First-principles data

[DFT (r2SCAN)] Fe3 Ga1 Si2 (#123): G-modulus = 145 GPa, elastic modulus = 364 GPa
[DFT (r2SCAN)] Hg1 Mo1 Te2 (#160): ΔEf = -0.20 eV per atom
[r²SCAN+rVV10] Mg1 O5 Zn4 (#156): electron DOS mass = 0.28 m_e, hole density-of-states effective mass = 2.80 m_e, minimum CB to CB+1 separation ΔE_min around the CBM = 0.39 eV, effective electron mass mn* in the direction of lowest mass = 0.24 m_e, heaviest principal electron mass = 0.51 m_e, energy separation between the CBM and the opposite-spin conduction band edge = 0.00 eV
[r²SCAN+rVV10] Ir1 La4 Te3 (#65): magnetic moment per atom = 0.00 Bohr magnetons per atom
[DFT (r2SCAN)] C1 N3 Zr4 (#221): magnetic moment per atom = 0.00 Bohr magnetons per atom
[DFT (r2SCAN)] (0 0 1)-oriented Nb5 O9 Sr2 surface (#123) (remark: on the Sr side of (001), nearest to Sr): H2 dissociation barrier starting from the gas-phase molecule at the r2SCAN level = 0.107 eV, energy of the H2 dissociation transition state with the r2SCAN functional = 0.11 eV
[r²SCAN+rVV10] (0 2 1)-oriented Cu2 Se1 Sn1 Te3 Zn1 surface (#8): surface formation energy = 0.49 J/m2
[DFT (r2SCAN)] Ga6 Nb1 Zr1 (#123): bulk modulus B = 122 GPa
[DFT (r2SCAN)] SrCa3Cu (P21/m), (001) surface: WF = 2.63 eV
[HSE06+D3] Bi2 Se3 (#62): ΔEf = -0.42 eV per atom; vs expt.: Bi2 Se3 (R-3m): formation enthalpy = -33.5 kcal/mol (298 K, high-temperature calorimetry)
[DFT (r2SCAN)] Ca12V7TcO32 (P1): ρ = 3.62 g/cm³, ΔE vs. competing phases = 7 meV/atom, cohesive energy = 5.98 eV per atom
[r²SCAN+U+rVV10] O9 Ti2 V4 (#165): mean atomic volume = 10.2 A^3/atom
[DFT (r2SCAN)] HfZr5C4 (C2/m), interstitial Be: binding energy of a single interstitial Be atom = -1.01 eV, relaxation volume of one Be interstitial = 9.4 Å³, change in the cell's net magnetic moment due to a single beryllium interstitial = 0.00 μB
[r²SCAN+rVV10, against HSE06's band edges] As1 F6 N1 O2 (#12), carbon atom occupying a nitrogen lattice site: energy separation between the deepest defect level and the nearest band edge = 2.85 eV, energy of the defect's acceptor level (E_VBM = 0) = 2.85 eV, classical carrier capture barrier ΔEb = 0.67 eV, photon energy at the acceptor emission maximum = 1.84 eV
[DFT-PBEsol] (1 0 3)-oriented Cu2 Ge2 Th1 surface (#139): surface formation energy = 1.04 J/m2
[DFT (r2SCAN)] (-1 1 2)-oriented Ca4 N4 Os1 surface (#2): surface formation energy = 0.80 J/m2
[DFT-PBEsol] Fe2 Si2 Y1 (#139): magnetic moment per atom = 0.00 Bohr magnetons per atom
[r²SCAN+rVV10] Na2CuP (Cmcm): ρ = 3.05 g/cm³, ΔE vs. competing phases = -39 meV/atom, cohesive energy = 2.94 eV per atom
[DFT (r2SCAN)] Na1 O6 Pt3 (#65): G-modulus = 72 GPa, elastic modulus = 191 GPa
[DFT (r2SCAN)] (1 1 1)-oriented Ir7 Ru1 surface (#225): r²SCAN adsorption energy of H2O = -0.68 eV, r²SCAN adsorption energy of NH3 = -1.28 eV, r2SCAN adsorption energy difference (H2O minus NH3) = 0.601 eV
[r²SCAN+rVV10] Mn2 O5 V1 (#15): magnetic moment per atom = 0.00 Bohr magnetons per atom
[hybrid DFT (HSE06)] Ge1 S4 Si1 (#14): calculated band-gap energy = 3.44 eV
[DFT (r2SCAN)] Cu2InGaS4 (I-42m), (102) surface (remark: on (102), C next to Ga, H to S): CH4 dissociation barrier starting from the gas-phase molecule at the r2SCAN level = 1.464 eV, activation barrier Ea for CH4(ads) dissociation calculated with the r2SCAN functional = 1.60 eV, energy of the CH4 dissociation transition state with the r2SCAN functional = 1.46 eV, adsorption energy ΔE_ads of CH4 dissociated into neighboring fragments, calculated with r2SCAN = 0.18 eV
[DFT (r2SCAN)] (1 1 -1)-oriented Ag4 Ge2 Hg1 S7 surface (#9) (remark: may be polar): surface formation energy = 0.32 J/m2
[r²SCAN+rVV10] Ni1 Ti3 Zn2 (#164): G-modulus = 46 GPa, elastic modulus = 124 GPa
[DFT (r2SCAN)] Ge3 Si1 Ti2 (#20): G-modulus = 99 GPa, elastic modulus = 237 GPa
[r²SCAN+rVV10] C3 Hf1 Nb2 (#164): ΔEf = -0.84 eV per atom
[DFT (r2SCAN)] (2 0 -1)-oriented Ga3 Ni1 Zr3 surface (#12), ISPIN = 1: WF = 3.48 eV
[r²SCAN+rVV10, against HSE06's band edges] N6 Zn1 (#14), potassium atom occupying a zinc lattice site: energy of the defect's acceptor level (E_VBM = 0) = 1.56 eV, energy separation between the deepest defect level and the nearest band edge = 1.56 eV, defect luminescence band maximum = 2.09 eV, classical carrier capture barrier ΔEb = 0.87 eV
[DFT (r2SCAN)] Cs2RbYF6 (Fm-3m): ΔEf = -3.57 eV per atom
[DFT (r2SCAN)] Mn3Pd7 (C2/m), (510) surface (remark: on (510), next to Mn and Pd): H2 dissociation barrier starting from the gas-phase molecule at the r2SCAN level = 0.368 eV, adsorption energy ΔE_ads of H2 dissociated into neighboring fragments, calculated with r2SCAN = -0.62 eV, energy of the H2 dissociation transition state with the r2SCAN functional = 0.37 eV
[DFT (r2SCAN)] BaSiF6 (R-3m), (11-20) surface: ionization potential = 9.11 eV